Calculated properties

BaCaCdSb2 (Cmc21, #36), (100) facet, 7.1 Å film; r2SCAN meta-GGA; electron affinity: 3.15 eV
perovskite CaHfS3, (100) facet, 13.9 Å film; GGA-PBEsol; electron affinity: 4.35 eV